{"formula": "ordered GaP₀.₂As₀.₆Sb₀.₂", "sg": "No. 8", "case": "Sb-site Sn, 1 in 5", "xc": "r2SCAN", "ΔE_sub [eV]": 0.95}
{"formula": "Hf3 N7 Ti4", "sg": "No. 107", "case": "Ti-site Zr (site 4 of 4), 25% Zr", "xc": "PBEsol", "density of states within about 0.4 eV of the Fermi energy [states/eV per atom]": 0.357}
{"formula": "Fe1 Ir1 La1 Si2 (100) surface", "sg": "No. 119", "case": "12.2 Å film", "xc": "PBEsol", "total magnetic moment per atom [μB per atom]": 0.11}
{"formula": "Cl6 Mg1 Mn1 Rb1 (100) surface", "sg": "No. 5", "case": "13.0 Å film", "xc": "r2SCAN+rVV10", "total magnetic moment per atom [μB per atom]": 0.44}
{"formula": "hexagonal Ga₂S₃", "sg": "No. 169", "case": "Ga-site Pb (site 2 of 2), 1 in 12", "xc": "LDA", "remark": "doubtful", "cell spin magnetic moment [μ_B]": 0.232, "max. atomic spin moment m_s [μ_B]": 0.082}
{"formula": "TaCrAlC", "case": "(10-10) film, about 8 Å thick (on the ordered crystal's own axes), with Si for the outermost Al", "xc": "PBEsol", "mean nearest-neighbour (NN) spacing [Å]": 2.125, "separation of the outermost nuclei along the surface normal [Å]": 6.532, "first-neighbor distance from a substitutional site to the film's host atoms [Å]": 2.446}
{"formula": "Hf3 S2 Se6 Ta1", "sg": "No. 10", "case": "sheet, 1 layer", "xc": "r2SCAN+SOC", "remark": "doubtful", "density of states within about 0.2 eV of the Fermi energy [states/eV per atom]": 0.353}
{"formula": "RbCrF6", "sg": "R-3", "case": "(11-20) surface, 11.3 Å film", "xc": "PBEsol", "work function [eV]": 7.25}
{"formula": "Nb₂CP MAX phase", "xc": "rSCAN", "density of states within about 0.4 eV of the Fermi energy [states/eV per atom]": 0.332}
{"formula": "Ba2CaAu", "sg": "R3m", "xc": "PET-MAD-S 1.6 (machine-learned potential)", "lowest optical phonon frequency at Γ (imaginary shown as negative) [cm-1]": 29.45}
{"formula": "B4 Mg1", "sg": "No. 62", "case": "B-site Br (5-fold site), 1 in 32", "xc": "OFR2", "ΔE_sub [eV]": 4.91}
{"formula": "Ta4Rh5In", "sg": "P4/mmm", "case": "(110) surface, 8.1 Å film", "xc": "PBEsol", "theoretical band gap [eV]": 0.00}
{"formula": "Mg2 Nb2 O7", "sg": "No. 12", "xc": "r2SCAN+SOC", "theoretical smallest direct gap [eV]": 4.173}
{"formula": "Rh7 Y1", "sg": "No. 225", "case": "neutral Y vacancy, 32-atom cell, Y-rich", "xc": "PET-OMat-S (machine-learned potential)", "defect formation energy [eV]": 3.32}
{"formula": "Ga2 In1 P2 Sb1 (100) surface", "sg": "No. 44", "case": "8.1 Å film", "xc": "r2SCAN+SOC", "ionization potential [eV]": 4.95}
{"formula": "Au1 Ca4 Ga3", "sg": "No. 25", "case": "Au-site In, 1 in 4", "xc": "optB88-vdW", "density of states within about 0.4 eV of the Fermi energy [states/eV per atom]": 0.660}
{"formula": "ScNi4Cu", "sg": "F-43m", "case": "neutral Ni vacancy, 24-atom cell", "xc": "HSE06", "spin polarization ratio near the Fermi energy [%]": -26.15, "cell spin magnetic moment [μ_B]": 6.548, "max. atomic spin moment m_s [μ_B]": 0.758}
{"formula": "Ag1 Au1 Sr1 (11-20) surface", "sg": "No. 187", "case": "4.7 Å film", "xc": "LDA", "remark": "doubtful", "work function [eV]": 3.74}
{"formula": "Sc4Pd2Al", "sg": "R-3m", "xc": "PET-OMat-S (machine-learned potential)", "Hill shear modulus [GPa]": 22.36, "E_Hill [GPa]": 61.37, "C11 [GPa]": 108.3, "C12 [GPa]": 83.26, "C13 [GPa]": 56.76, "C33 [GPa]": 112.1}
{"formula": "P1 Pd1 Sm1", "sg": "No. 194", "xc": "r2SCAN", "density of states within about 0.2 eV of the Fermi energy [states/eV per atom]": 1.503, "spin polarization ratio near the Fermi energy [%]": 87.46, "max. atomic spin moment m_s [μ_B]": 5.460}
{"formula": "TiCu2Ga", "sg": "Fm-3m", "case": "(110) surface, 8.4 Å film", "xc": "WC", "density of states within about 0.2 eV of the Fermi energy [states/eV per atom]": 0.600}
{"formula": "ordered Ga₀.₅Al₀.₅P₀.₂₅As₀.₇₅", "sg": "No. 8", "xc": "HSE06", "theoretical max. energy gap near E_F [eV]": 1.989, "theoretical energy separation between the highest filled and lowest empty states [eV]": 1.989}
{"formula": "Ca1 P1 S3", "sg": "No. 148", "case": "neutral Ca self-interstitial, 40-atom cell", "xc": "TM", "remark": "doubtful: the moment doesn't fit the electron count, so bands are partly filled on this k-mesh", "cell spin magnetic moment [μ_B]": 0.921, "max. atomic spin moment m_s [μ_B]": 0.020}
{"formula": "La3 O1 Zr1", "sg": "No. 221", "xc": "HSE06", "density of states within about 0.4 eV of the Fermi energy [states/eV per atom]": 0.810}
{"formula": "Ag3 Au2", "sg": "No. 12", "xc": "MACE-MPA-0 (machine-learned potential)", "bulk modulus B_0 [GPa]": 98}
{"formula": "Co2 Ga2 Sn1", "sg": "No. 164", "xc": "r2SCAN+rVV10", "formation enthalpy [eV atom⁻¹]": -0.06}
{"formula": "Ga2 S1 Se2", "sg": "No. 9", "xc": "LDA", "theoretical max. energy gap near E_F [eV]": 1.340, "theoretical energy separation between the highest filled and lowest empty states [eV]": 1.340}
{"formula": "Ba1 Cu1 Ir1 Ni1", "sg": "No. 160", "xc": "optB86b-vdW", "density of states within about 0.2 eV of the Fermi energy [states/eV per atom]": 0.676, "Fermi-surface average of v_F [10⁵ m/s]": 2.495}
{"formula": "Ag1 W4", "sg": "No. 87", "case": "Ag-site Au, 1 in 5", "xc": "HSE06", "density of states within about 0.4 eV of the Fermi energy [states/eV per atom]": 0.562}
{"formula": "Pt6 V1 Zr1", "sg": "No. 123", "case": "neutral antisite Pt on the Zr sublattice, 32-atom cell, from the pure elements", "xc": "PBEsol", "defect formation energy [eV]": 3.66}
{"formula": "Ru1 Zn4 (110) surface", "sg": "No. 87", "case": "17.7 Å film", "xc": "HISS", "remark": "doubtful: it includes the strain energy of another functional's geometry", "specific surface energy [J/m^2]": 1.03}
{"formula": "Ca3 N8 Ta3 W1", "sg": "No. 166", "case": "N-site O (6-fold site), 1 in 16", "xc": "r2SCAN", "ΔE_sub [eV]": -1.86}